Computed values

formula	symmetry	method	remark	result
WRu$_{11}$	R32, #155	GGA-PBE	-	cell volume per atom 13.9 Å^3/atom
defect chalcopyrite CdGa$_{2}$S$_{4}$	I$\bar{4}$, #82	GGA-PBE	-	heat of formation -0.68 eV per atom
HfZrSi$_{2}$O$_{8}$	C222, #21	GGA-PBE	-	heat of formation -2.84 eV per atom
ZrSnS4	P-4m2	DFT-LDA	doubtful: it includes the strain energy of another functional's geometry	heat of formation -0.92 eV per atom